When KO<sub>3</sub>Ru (Pm-3m) is calculated with SevenNet-l3i5 (machine-learned potential), the atomic volume is 12.2 Å³ per atom.
When AuNi<sub>3</sub>SbSn<sub>2</sub> (Cm) ((001) biaxial strain, ε = +1%) is calculated with r2SCAN, the a-axis lattice constant is 12.13 Å, the unit-cell parameter b is 4.083 Å, the c-axis length is 5.222 Å, the mass per unit volume is 9.916 g/cm3, the mean distance to the closest neighbouring atom is 2.572 Å and the min. Au–1NN distance is 2.613 Å.
When ordered Ga<sub>0.8</sub>Al<sub>0.2</sub>Sb (Cm) is calculated with PET-MAD-S 1.6 (machine-learned potential), the atomic volume is 29.0 Å³ per atom.
When C4H3N3 (Pc) is calculated with r²SCAN+D3(BJ) (remark: doubtful), the electron effective mass is 3.43 m0.
When Cu<sub>2</sub>F<sub>5</sub>Pd (C2/m) is calculated with SevenNet-l3i5 (machine-learned potential), the heat of formation is -1.23 eV atom⁻¹.
We ran HSE06 on NiSi<sub>2</sub>Ti (Cmcm) and found that its atomic volume is 13.4 Å³ per atom.
When SeTeZr (Cm) is calculated with PET-OMat-S (machine-learned potential) (remark: doubtful: it includes the strain energy of another functional's geometry), the heat of formation is -1.12 eV atom⁻¹.
We ran TM on PtW<sub>3</sub> (Pm-3n) ((001) biaxial strain, ε = +1%) and found that its calculated energy gap is 0.00 eV.
We ran PBEsol on Na2AlFeO4 (P2/m) (remark: doubtful) and found that its electron effective mass is 3.63 m0.
When GaAlSTeSe (P1) (-1.5% biaxial strain in the (100) plane) is calculated with B3PW91, the calculated lowest direct bandgap is 3.190 eV and the median ħω of optical transitions is 6.431 eV.
We ran rSCAN on RbPbP (P63mc) and found that its directionally averaged hole effective mass (harmonic mean) is 0.484 m0.
We ran PET-OMat-S (machine-learned potential) on a sheet of SnMgSSe and found that its lowest zone-center optical phonon frequency (negative if imaginary) is 29.78 1/cm.